DFT results

- AlZrTaO6 (P42nm): r²SCAN volume 11 Å^3/atom
- SnGe (R3m), neutral Ge interstitial (Ge_{i}), 32-atom cell: vdW-DF2 density of states N(E) averaged over approximately E_F ± 0.4 eV 0.170 states/eV per atom
- Ti3V2C5, (010)-oriented film, about 8 Å thick, with Ta for the outermost Ti: HSE06 E_vac − E_F 3.6 eV
- Hf3V3Nb2Co4 (I4/mmm): HSE06 magnetic moment per atom 0.6 μB per atom
- LaYRuCu (F-43m), (110) face, 7.3 Å film: HSE06 density of states N(E) averaged over approximately E_F ± 0.2 eV 0.651 states/eV per atom
- Hf3Co2Cu (P4/mmm), (110) surface, 8.9 Å film: r²SCAN E_vac − E_F 3.9 eV
- orthorhombic LaTaO4, Y substituting for Ta (Y_{Ta}), 1 in 4: GW (G0W0 from r²SCAN) calculated largest gap near E_F 5.516 eV, calculated energy separation between the highest filled and lowest empty states 5.516 eV
- Ba6IrPt2 (R-3), Y substituting for Ba (Y_{Ba}), 1 in 24: HSE06 density of states N(E) averaged over approximately E_F ± 0.4 eV 0.555 states/eV per atom
- In2Al3Sb5 (I-4m2), (100) face, 8.9 Å film: HSE06 surface energy σ 0.5 J/m2
- CrGa3 (P42/mnm), neutral Ga-on-Cr antisite defect (Ga_{Cr}), 32-atom cell: WC (remark: doubtful) cell spin magnetic moment 0.001 μ_B, highest spin magnetic moment among all atomic sites 0.000 μ_B
- Ir4Ni (R-3m), (0001) surface, 10.7 Å film: r²SCAN surface energy σ 2.6 J/m2
- Y2HfO5 (C2/c), In substituting for Hf (In_{Hf}), 1 in 4: r²SCAN+D3(BJ) cell spin magnetic moment 1 μ_B, highest spin magnetic moment among all atomic sites 0.128 μ_B
- Ag2AuVSe4 (P-42m): SevenNet-l3i5 (machine-learned potential) (remark: doubtful: the cell and its end members may not have kept one structure) ΔH_mix relative to Au3VSe4 (P-43m) and Ag3VSe4 (P-43m) -3.569 meV atom⁻¹
- SrRh6GeAs3 (P-6m2), neutral Sr interstitial (Sr_{i}), 33-atom cell: PBEsol density of states N(E) averaged over approximately E_F ± 0.4 eV 0.446 states/eV per atom
- MoPtNi4 (F-43m), neutral Mo-on-Ni antisite, 24-atom cell: HISS density of states N(E) averaged over approximately E_F ± 0.4 eV 0.504 states/eV per atom
- PtNi4Cu4 (I4/mmm), (100) face, 7.6 Å film: PBEsol (remark: doubtful) magnetic moment per atom 0.3 μB per atom